According to DFT (r2SCAN), ordered AlSnSe1.5S0.5 in #42 has a N(E) within ~0.4 eV of EF of 0.267 states/eV per atom, a maximum zone-centre vibrational frequency of the computational cell of 447.0 cm-1 and an enthalpy of mixing ΔH_mix from the I4/mcm end members AlSnS2 and AlSnSe2 of -0.665 meV/atom. At the DFT (PBEsol) level, AlCo3Y2 in #166 shows a N(E) within ~0.4 eV of EF of 1.157 states/eV per atom and a maximum zone-centre vibrational frequency of the computational cell of 373.4 cm-1. According to HSE03, ordered Ta1.75Nb0.25Mo in #139 has a N(E) within ~0.4 eV of EF of 0.816 states/eV per atom and an enthalpy of mixing ΔH_mix from the P4/mmm end members Ta2Mo and Nb2Mo of 4.809 meV/atom. At the optB88-vdW level, AuZn in P4/nmm (on the lattice of AuAl) shows a N(E) within ~0.4 eV of EF of 0.343 states/eV per atom. According to DFT (r2SCAN), Pb3Si5 in Pmm2 has a N(E) within ~0.4 eV of EF of 0.227 states/eV per atom and a maximum zone-centre vibrational frequency of the computational cell of 449.0 cm-1. According to hybrid DFT (HSE06), D022 Ni3V has a N(E) within ~0.4 eV of EF of 0.408 states/eV per atom. At the WC level, Ni4Cr in #87 shows a N(E) within ~0.4 eV of EF of 1.349 states/eV per atom. At the WC level, Ag3Zr6TiHf2 in #65 ((001) in-plane biaxial strain of +3%) shows a N(E) within ~0.4 eV of EF of 0.926 states/eV per atom. According to optPBE-vdW, Mo3Ta2HfC6 in #123 has a N(E) within ~0.4 eV of EF of 0.479 states/eV per atom. At the hybrid DFT (HSE06) level, ScYB4 in #51 (periodic 2/2 multilayer) shows a N(E) within ~0.4 eV of EF of 0.241 states/eV per atom. According to rMS-RPBEl, AlIrO4 in #109 has a N(E) within ~0.4 eV of EF of 0.319 states/eV per atom. At the vdW-DF3-opt1 level, Ba2Sr2ZnCd in Amm2 shows a N(E) within ~0.4 eV of EF of 0.914 states/eV per atom and an enthalpy of mixing ΔH_mix from the Cmmm end members Ba4ZnCd and Sr4ZnCd of -0.315 meV/atom. At the DFT (LDA) level, ScNi in #221 shows a N(E) within ~0.4 eV of EF of 0.660 states/eV per atom. According to DFT (PBEsol), Mg2CdSc6In3 in C2/m (+2.4% biaxial strain in the (100) plane, other dimensions held) has a N(E) within ~0.4 eV of EF of 0.923 states/eV per atom, a strain energy of 11.93 meV/atom and a direction-averaged in-plane stress σip (positive for tension) of 3.421 GPa. According to DFT (PBEsol), CoSn2 in I4/mcm has a N(E) within ~0.4 eV of EF of 0.563 states/eV per atom. According to hybrid DFT (HSE06), Cu8Ru3Ni in #164 has a N(E) within ~0.4 eV of EF of 0.384 states/eV per atom. According to DFT (LDA), PbNi2Sn2O7 in I4/mmm (remark: not the ground state) has a N(E) within ~0.4 eV of EF of 0.323 states/eV per atom, a spin polarization P close to the Fermi level of -31.52 % and a highest spin moment of any atom of 1.385 μ_B. According to hybrid DFT (HSE06), Al4In2N3As3 in #156 has a N(E) within ~0.4 eV of EF of 0.030 states/eV per atom. According to DFT (LDA), Fe3YLa2Si6 in #12 ([100], [010] shear strain component = +1.12%) has a N(E) within ~0.4 eV of EF of 0.752 states/eV per atom. According to GFN1-xTB (tight binding), Pt4HfSe9Te in #156 (remark: doubtful: it relaxed to a cell whose proportions differ from the given one's by over 8%) has a N(E) within ~0.4 eV of EF of 0.615 states/eV per atom. At the r²SCAN+SOC level, Bi3Y4La4Sb in #107 shows a N(E) within ~0.4 eV of EF of 0.894 states/eV per atom and an enthalpy of mixing ΔH_mix from the P4/nmm end members LaYBi and LaYSb of 0.990 meV/atom. According to DFT (r2SCAN), In3AlCuAg in #24 has a N(E) within ~0.4 eV of EF of 0.320 states/eV per atom, a maximum zone-centre vibrational frequency of the computational cell of 219.0 cm-1 and an enthalpy of mixing ΔH_mix from the P4/mmm end members AgCuIn4 and AgCuAl4 of 41.06 meV/atom. At the DFT (PBEsol) level, MoVGe4 in #12 shows a N(E) within ~0.4 eV of EF of 0.382 states/eV per atom, a G_VRH of 128.5 GPa, an E_VRH of 305.5 GPa, a maximum zone-centre vibrational frequency of the computational cell of 277.2 cm-1, a Poisson's ratio νH in the Hill approximation of 0.188 and a longitudinal sound velocity vl (polycrystalline) of 6.346 km/s. According to DFT (PBEsol), Sn2Ge4Si3C3 in #8 has a N(E) within ~0.4 eV of EF of 0.203 states/eV per atom, a G_VRH of 47.83 GPa, an E_VRH of 122.7 GPa, a maximum zone-centre vibrational frequency of the computational cell of 607.2 cm-1, an enthalpy of mixing ΔH_mix from the P3m1 end members Ge2SiC and Sn2SiC of 8.169 meV/atom and a Poisson's ratio νH in the Hill approximation of 0.282. According to TPSS, silver arsenate in #218 has a N(E) within ~0.4 eV of EF of 0.324 states/eV per atom. According to DFT (PBEsol), FeMn in #123 has a N(E) within ~0.4 eV of EF of 1.506 states/eV per atom. At the DFT (PBEsol) level, Al4CuAg in #124 shows a N(E) within ~0.4 eV of EF of 0.318 states/eV per atom. According to DFT (LDA), MgPtIn in F-43m has a N(E) within ~0.4 eV of EF of 0.432 states/eV per atom. At the HISS level, Hf2MgN in #12 shows a N(E) within ~0.4 eV of EF of 0.343 states/eV per atom. According to DFT (r2SCAN), Ba4Zn3AgGe4 in I-42m has a N(E) within ~0.4 eV of EF of 0.337 states/eV per atom. At the HISS level, Ni5Fe3 in #10 (remark: doubtful: it relaxed to a cell whose proportions differ from the given one's by over 8%) shows a N(E) within ~0.4 eV of EF of 0.255 states/eV per atom, a spin polarization P close to the Fermi level of -17.63 % and a highest spin moment of any atom of 3.432 μ_B. At the hybrid DFT (HSE06) level, InNb3 in #223 shows a N(E) within ~0.4 eV of EF of 1.049 states/eV per atom.